HfB2 (P6/mmm), Co migration by the vacancy mechanism, on Hf's site, paired with a vacancy of Hf; PBEsol on r2SCAN geometries (remark: not checked against measurements; may not be converged with the cell's size); vacancy–solute binding energy, positive for attraction -0.03 eV
alpha-aluminum oxide (No. 167), complex of an O-site vacancy and N at the O position, M_tot = 1 μ_B at q = 0, M_tot = 0 μ_B at q = -1; r²SCAN (remark: such values missed their lab check); E(q = 0, Req of q = -1) − E(q = 0, Req of q = 0) 1.60 eV; Huang–Rhys factor S for relaxation in charge state 0 from the geometry of charge state -1 27; accepting-mode phonon energy ħΩ for charge state 0, along the 0/-1 configuration coordinate 52 meV; E(q = -1, Req of q = 0) − E(q = -1, Req of q = -1) 1.55 eV; Huang–Rhys factor S for relaxation in charge state -1 from the geometry of charge state 0 26; accepting-mode phonon energy ħΩ for charge state -1, along the 0/-1 configuration coordinate 51 meV
cubic C (carbon) (No. 227), substitutional W dopant, M_tot = 2 μ_B at q = 0, M_tot = 1 μ_B at q = -1; HSE06 (remark: such energies were too low in their lab check); photon energy of vertical emission on electron capture at charge 0, if radiative 0.99 eV; vertical optical ionization energy, electron to the conduction band, initial charge state -1 1.05 eV; photon energy of vertical emission on hole capture at charge -1, if radiative 4.25 eV; vertical photoionisation energy for hole release from charge state 0 4.30 eV
a-InZnO (In:Zn = 5:1), O atom (bonded to 3 In and 1 Zn; 3.01 Å from the defect) at an O vacancy (charge 0; the missing O was bonded to 4 In; nearest metals In at 1.9 Å, In at 2.3 Å, In at 2.5 Å, In at 2.7 Å and Zn at 3.1 Å); r²SCAN (remark: not checked against measurements; a learned potential made the glass; it may ionize in a larger cell; with the core hole its sign may differ); O 1s BE shift (initial state only) vs. mean O BE of the defect-free film 0.28 eV; change in the atom's initial-state O 1s binding energy on introducing the defect 0.43 eV
clean GaAs(001) with the c(4×4)β reconstruction, reaction Bi(CH3)3(g) → Bi(CH3)2* + CH3* (dissociative adsorption) at the two atoms of one dimer (bare As and bare As), dimer at the centre of its block, simulation cell of 1.28 nm²; r2SCAN+rVV10; zero-point energy correction to the activation energy from the adsorbed state -0.06 eV; ΔE_ZPE of the TS with respect to the separated reactants -0.04 eV; zero-point correction to E_ads before reaction 0.02 eV; ΔE_ZPE of the product state, referenced to the separated reactants 0.05 eV
OH adsorbed on bare InAs(110), coverage 0.64 per nm², intact; rev-vdW-DF2//r2SCAN+rVV10 (remark: the same calculation in r2SCAN+rVV10 missed its lab check); adsorbate binding energy Eb (more negative = stronger binding) -2.34 eV
diffusion of the pair of substitutional Si and a vacancy on Al sites along the Σ5 (310)[001] symmetric tilt grain boundary in CsCl-type IrAl; PBEsol (remark: not checked against measurements); activation energy for migration along [001] 1.26 eV; activation energy for migration along [1-30] 3.83 eV; excess migration barrier over bulk for the easiest direction -1.31 eV; migration barrier in the easiest direction minus the bulk's, plus the segregation energy -1.60 eV
rearranged form of bare β-Ga2O3(010), recoil ejection of Ga from the surface, kick 50° from the outward normal at a random open azimuth to the Ga atom, which has 4 Ga-O bonds to the surface and lies 0.29 Å below the highest atom, 1.37 nm² cell at 0 K; r²SCAN; mean d_Ga-O to the surface prior to the kick 1.88 Å; q(Ga) of the kicked atom (Bader partitioning, before recoil) 1.83 e; pre-recoil average Bader net charge of the oxygen atoms bonded to it -1.23 e
zinc-blende InP (F-43m), interstitial Na, charge +1, no free-carrier scattering; r2SCAN + T-matrix and Boltzmann transport (remark: this method missed its lab check on dopants that give free carriers; the defect's scattering is probably a little low); phonon thermal conductivity at 300 K and a defect density of 1 × 10¹⁷ cm⁻³ 64.1 W/(m K); lattice component of the thermal conductivity at 300 K with 1 × 10¹⁸ defects per cm³ 63.3 W/(m K); phonon thermal conductivity at 300 K and a defect density of 1 × 10¹⁹ cm⁻³ 56.8 W/(m K); phononic thermal conductivity at 300 K with 1 × 10²⁰ defects per cubic centimeter 34.6 W/(m K); lattice thermal conductivity κL (300 K, 1e21 defects/cm³) 15.8 W/(m K)
SiH₃SiH₂SiH₂ on PtSi(011) (axes b < a < c), Si termination, precovered with 5.1 F per nm², slab cell with a surface area of 1.58 nm²; rev-vdW-DF2; closest Si(ads)–Pt(surf) contact 2.50 Å; longest Si–H bond in the adsorbed species 1.51 Å; intra-adsorbate Si–Si bond length 2.35 Å
reaction HfCp2(NH)Cl* → HfCp2Cl* + NH* on Hf/N-terminated HfN(100); rev-vdW-DF2 (remark: this method puts whole depositions too far uphill); reaction energy at infinite separation of the adsorbed species 1.04 eV
dangling bond on an In atom bonded to two P and one O, close to the interface of In-terminated InP(001) with HfO₂, 0.9 Å into the InP from interface 2, the lower cation-terminated (001) face of InP against HfO2, total charge +1, reaction: In-H → bare In + H in a nearby bond; r2SCAN + harmonic transition-state theory (remark: one path at one site in one model; more than one step, with one saddle converged; the products have a lower arrangement; only H's modes are counted; no tunnelling; not checked against measurements); H/D KIE for the reverse step at 125 °C 1.9; H/D KIE for the reverse step at 400 °C 1.6
a-InZnO (In:Zn = 1:3), O atom (of a hydroxyl; neighbours Zn at 1.94 Å (which has 4 O), In at 2.06 Å (6 O); H at 0.999 Å; 1.0 Å from the defect) at interstitial H (charge +1; as a hydroxyl; nearest metals Zn at 2.3 Å, Zn at 2.5 Å, In at 2.6 Å, In at 2.9 Å and Zn at 2.9 Å); r2SCAN with half a core hole (remark: such values missed their lab check; a learned potential made the glass; includes a lasting rearrangement of the glass); shift in the O K-edge absorption threshold with respect to the same atom without the defect 2.00 eV; shift in the center of gravity of the O K-edge absorption relative to the same atom without the defect 1.53 eV
gaseous Ge(SiH3)4, name: tetrakis(silyl)germane; G0W0@ωB97X-D3(BJ)//ωB97X-D3(BJ); BE of occupied level 1 (levels counted from the highest, degeneracies grouped) 9.9 eV; BE of occupied level 2 (levels counted from the highest, degeneracies grouped) 12.6 eV; BE of occupied level 3 (levels counted from the highest, degeneracies grouped) 12.9 eV; BE of occupied level 4 (levels counted from the highest, degeneracies grouped) 15.3 eV; BE of occupied level 5 (levels counted from the highest, degeneracies grouped) 17.8 eV; BE of occupied level 6 (levels counted from the highest, degeneracies grouped) 19.3 eV
reaction Hdmap* → dmap* + H* on Al-terminated NiAl(100), Hdmap: 1-dimethylamino-2-propanol, dmap: 1-dimethylamino-2-propoxide; optB88-vdW//rev-vdW-DF2 (remark: the same calculation in rev-vdW-DF2 missed its lab check); barrier height from the adsorbed reactant to the transition state 0.10 eV; ETS − E(gas-phase reactant) -1.60 eV
cubic Al₃InAs₄ (No. 215), Na at the Al position, chemically ordered alloy; r²SCAN; Bader charge on Na for defect charge state q = 0 0.79 e; Bader charge on Na for defect charge state q = -2 0.79 e